compound  space group  system  functional  result
ordered ZnSe0.2Te0.8  I-4m2, #119  -  r2SCAN  lowest optical phonon at the zone centre (negative if imaginary) 44.54 cm⁻¹; mean lattice thermal conductivity at 300 K 11.53 W/(m K); lattice thermal conductivity across the c axis at 300 K 12.79 W/(m K); mean lattice thermal conductivity at 300 K with a single isotope of each element 11.93 W/(m K)
Ta2W5  R-3m  -  PET-MAD-S 1.6 (machine-learned potential)  lowest optical phonon at the zone centre (negative if imaginary) 116.3 cm⁻¹
TlHBr  Immm, #71  -  PET-OMat-S (machine-learned potential)  lowest optical phonon at the zone centre (negative if imaginary) -188.3 cm⁻¹
Nb2CuC  R-3m  -  SevenNet-0 (machine-learned potential)  elastic constant C44 61.41 GPa; Poisson's ratio (Hill average) 0.334; longitudinal speed of sound in a polycrystal 5.179 km/s; transverse speed of sound in a polycrystal 2.587 km/s; elastic Debye temperature 357.2 K
Cs2Na2Mg4Sb3As  I4mm  -  r2SCAN  highest zone-centre vibration of the computed cell 316.7 cm⁻¹; energy of mixing from CsNaMg2Sb2 and CsNaMg2As2 in the P4mm structure 16.20 meV/atom
Al2TeSe4  I4/m  -  PET-MAD-S 1.6 (machine-learned potential)  bulk modulus 23 GPa
AgPd2B  R3m, #160  -  AM05  formation energy -0.16 eV/atom
In3Pd3Pt3Sc2Zr  Imm2, #44  (100) biaxial strain, ε = -2%  r2SCAN  longest distance from Pt to its first shell of neighbours 2.872 Å; strain normal to the (100) plane 2.018 %
ScSbO4  I41/a, #88  -  HISS  electron effective mass 0.49 m_e
BaNiO3  P63mc  -  PBEsol  formation energy -1.81 eV/atom
Ca2SiSe5  Cm, #8  -  optB88-vdW  electron effective mass 0.19 m_e
CdCuNaS2  P3m1, #156  -  PET-OMat-S (machine-learned potential)  formation energy -0.66 eV/atom